rev-vdW-DF2 run on conversion of surface-bound cyclo[C(CHC)CHCHCHCHCH] to cyclo[C(CC)CHCHCHCHCH] by O adatoms, with OH* as co-product, on Mo(111) finished: TS C···H distance (bond cleavage) = 1.52 angstrom, forming H-O bond distance at the TS = 1.29 angstrom, absolute value of the transition-state imaginary frequency, frozen slab = 1620 1/cm, net adsorbate charge at the transition state from Bader analysis = -2.85 e, ZPE correction to Ea,fwd = -0.23 eV
rev-vdW-DF2 run on elementary step CH3C(C)CH3* → CH3C(C)CH2* + H* at the Al/Ni-terminated (110) surface of NiAl (remark: the surface itself rearranges) finished: TS C···H distance (bond cleavage) = 1.53 angstrom, absolute value of the transition-state imaginary frequency, frozen slab = 1015 1/cm, net adsorbate charge at the transition state from Bader analysis = -1.26 e, ZPE correction to Ea,fwd = -0.13 eV